DFT results

1. HfZrO4 (#7), W incorporated on the Hf sublattice (W_Hf), polar orthorhombic phase, Hf and Zr in alternate (001) planes, charge +2, atom: Hf with 7 O at 2.02 to 2.32 Å, 3.8 Å from the defect: DFT (r2SCAN) Bader charge of Hf (ground state) 2.66 e, change in the Bader charge of Hf (from the perfect crystal) 0.00 e
2. amorphous HfO2 with 6.7 OH groups/nm², surface Hf atom (bonded to 6 O, and to O of the adsorbate; 3.2 Å below the adsorbate-free surface's top heavy atom) beside intact adsorbed SiMe3(OMe), coverage = 0.84/nm2: r²SCAN on r²SCAN+rVV10 geometries (remark: one small patch, and a learned potential made the glass) Bader charge of Hf (ground state) 2.64 e, Bader charge of Hf (with the core hole, counting its charge) 2.79 e
3. m-HfO2(010) with TiN(001) top and bottom electrodes and 3.7 additional O atoms per nm², Hf atom (bonded to 6 O at 2.04 to 2.16 Å; 3.4 Å into the monoclinic HfO2(010) from the electrode's outer plane) in a stack: DFT (r2SCAN) (remark: one small model of the interface) Bader charge of Hf (ground state) 2.73 e, gain of electrons on the atom with a core hole (in the bands within about 1 eV of the Fermi level) 0.39
4. one Hf atom on free-standing monolayer h-BN with a six-atom hole (one ring), where it lands: r²SCAN+rVV10 Bader charge of Hf 1.60 e, Hirshfeld moment of Hf 0.71 μB, net spin moment 0 μB, shortest Hf-N distance 2.12 Å, shortest Hf-B distance 2.40 Å
5. α-cristobalite SiO2(101) with 4.9 single silanols per nm², Hf atom (in Cl3H2HfO3Zr; bonded to 2 O and 3 Cl) of the adsorbed product of the step Zr-O-H* + HfCl4 → Zr-O-HfCl3* + HCl (earlier: ZrCl4 binds at O-H and loses Cl as HCl, then H2O replaces the grafted group's Cl with OH, releasing HCl (three times)), coverage 0.61 per nm²: r²SCAN on r²SCAN+rVV10 geometries (remark: the product may have lower forms) Bader charge of Hf (ground state) 2.45 e, Bader charge of Hf (with the core hole, counting its charge) 2.50 e, adsorbate's gain of Bader electrons with the core hole (which overstates the charge transfer) 0.11
6. monoclinic HfO2(001) between Ti3AlC(001) electrodes, Hf atom (bonded to 6 O at 2.01 to 2.49 Å and 1 Al at 3.08 Å; 2.8 Å into the monoclinic HfO2(001) from the electrode's outer plane) in a stack: DFT (r2SCAN) (remark: one small model of the interface; the stack's own moments are left out) Bader charge of Hf (ground state) 2.49 e, gain of electrons on the atom with a core hole (in the bands within about 1 eV of the Fermi level) 0.63
7. amorphous Si3N4 with 4.3 NH2 and 4.3 NH per nm², Hf atom (bonded to 4 Cl, and to 2 N of the surface) of intact adsorbed HfCl4, coverage 0.86 per nm²: r²SCAN on r²SCAN+rVV10 geometries (remark: one small patch, and a learned potential made the glass; the surface is metastable, as it has a lower form) Bader charge of Hf (ground state) 2.43 e
8. dimerized Si(100) (2×1) fully covered by OH/H pairs, one per dimer, with the OH groups in line along one side of the row, Hf atom (in Cl2Hf; bonded to 2 Cl, and to 2 O of the surface) of the adsorbed product of the step O-H* + O-HfCl3* → (O)2HfCl2* + HCl (earlier: HfCl4 binds at O-H and loses Cl as HCl), coverage = 0.85/nm2: r²SCAN on r²SCAN+rVV10 geometries (remark: the product may have lower forms) Bader charge of Hf (ground state) 2.44 e